Simulation summary

Q: What does PBEsol give for a sheet of Ga3TeSeS (+3% biaxial strain in its plane)?
A: The electron affinity is 4.43 eV.

Task: estimate the PBEsol result for Mg3CdF8 [C2/m].
Answer: energy of formation -3.18 eV/atom